DFT results

Compound; Symmetry; System; Method; Remark; Energy of substitution [eV]
hexagonal HfZrMoN3; P63mc; Sn substitutional on Mo, 1 in 8; N12; doubtful: it includes the strain energy of another functional's geometry; 2.71
rhombohedral Tl2InTiCl6; R-3; Mn substitutional on Ti, 1 in 4; MACE-MPA-0 (machine-learned potential); -; 1.37
tetragonal Nb2MoRu4Ag; P4/mmm; Cu substitutional on Ag, 1 in 4; DFT-r2SCAN; -; -0.80
triclinic In6AsSb5; P1; Ga substitutional on In (site 3 of 6), 1 in 18; DFT-r2SCAN; -; 0.02